Computed values

clean GaP(110), reaction InCH3(g) → InCH3* (adsorption of a growth species), 1.25 nm² cell by r2SCAN+rVV10 (remark: charges from the smooth valence density) -> Bader charge of the adsorbed In atom 0.74 e, Bader charge of the adsorbed C atom -0.38 e